Computed values

Task: estimate the WC result for YPtP (P-6m2).
Answer: density of states within about 0.2 eV of the Fermi energy 0.387 states/eV per atom, mean magnitude of the group velocity on the Fermi surface 5.200 10⁵ m/s, free-carrier plasma energy averaged over all directions 4.103 eV, intraband plasma frequency ωp (E ∥ ab) 3.975 eV, ħω_p,c 4.348 eV and product of resistivity and electron mean free path, averaged over directions 17.99 10⁻¹⁶ Ω m²

Task: estimate the r2SCAN+SOC result for Ti4P5 (I4/m).
Answer: density of states within about 0.2 eV of the Fermi energy 0.345 states/eV per atom

Task: estimate the LDA (VWN) result for Pt (Cmcm).
Answer: density of states within about 0.2 eV of the Fermi energy 1.775 states/eV per atom and mean magnitude of the group velocity on the Fermi surface 3.954 10⁵ m/s

Q: What does DFT-LDA give for AuInPd2 (Pmm2)?
A: The density of states within about 0.2 eV of the Fermi energy is 0.361 states/eV per atom and the mean magnitude of the group velocity on the Fermi surface is 6.989 10⁵ m/s.

Task: estimate the r²SCAN result for Nb4VCN4 (P-6m2).
Answer: density of states within about 0.2 eV of the Fermi energy 0.294 states/eV per atom

Task: estimate the optB88-vdW result for Ti4C2SbP (P-6m2).
Answer: density of states within about 0.2 eV of the Fermi energy 0.513 states/eV per atom

Task: estimate the r²SCAN result for WMo (C2/m).
Answer: density of states within about 0.2 eV of the Fermi energy 0.472 states/eV per atom, free-carrier plasma energy averaged over all directions 7.647 eV and product of resistivity and electron mean free path, averaged over directions 7.810 10⁻¹⁶ Ω m²

Q: What does HSE give for Ti3Pt4 (I4/mmm)?
A: The density of states within about 0.2 eV of the Fermi energy is 0.432 states/eV per atom.

Q: What does DFT-LDA give for PtAg3 (Pm-3m) (+2% uniaxial strain along [001])?
A: The density of states within about 0.2 eV of the Fermi energy is 0.343 states/eV per atom, the mean magnitude of the group velocity on the Fermi surface is 8.380 10⁵ m/s, the strain energy per atom is 1.437 meV atom⁻¹ and the uniaxial stress (+ tensile, − compressive) is 1.642 GPa.

Q: What does AM05 give for TiTaW2Mo4 (P4/mmm)?
A: The density of states within about 0.2 eV of the Fermi energy is 0.555 states/eV per atom.

Q: What does GGA-PBEsol give for Mo2RhCu (P4/mmm)?
A: The density of states within about 0.2 eV of the Fermi energy is 1.007 states/eV per atom, the mean magnitude of the group velocity on the Fermi surface is 3.674 10⁵ m/s, the Hill-averaged shear modulus GH is 94.36 GPa, the Hill-averaged Young's modulus is 252.4 GPa, the single-crystal elastic constant C11 is 322.5 GPa and the single-crystal elastic constant C12 is 247.4 GPa.

Task: estimate the optB88-vdW result for Ba2AuIn3 (Cm) (at 2 GPa).
Answer: density of states within about 0.2 eV of the Fermi energy 0.711 states/eV per atom

Q: What does HSE give for AuLiCu2 (P4/mmm)?
A: The density of states within about 0.2 eV of the Fermi energy is 0.241 states/eV per atom, the mean magnitude of the group velocity on the Fermi surface is 10.16 10⁵ m/s, the Hill-averaged shear modulus GH is 36.14 GPa, the Hill-averaged Young's modulus is 96.15 GPa, the single-crystal elastic constant C11 is 116.9 GPa and the single-crystal elastic constant C12 is 73.92 GPa.

Q: What does DFT-LDA give for Hf2PtTe6 (P-3m1)?
A: The density of states within about 0.2 eV of the Fermi energy is 0.288 states/eV per atom.

Q: What does GW (G0W0 from PBEsol) give for HfAl3 (Pm-3m) (at 12 GPa)?
A: The density of states within about 0.2 eV of the Fermi energy is 0.436 states/eV per atom and the mean magnitude of the group velocity on the Fermi surface is 7.861 10⁵ m/s.

Task: estimate the v2-sregTM result for Cd5SSe2Te2 (I4mm).
Answer: density of states within about 0.2 eV of the Fermi energy 0.132 states/eV per atom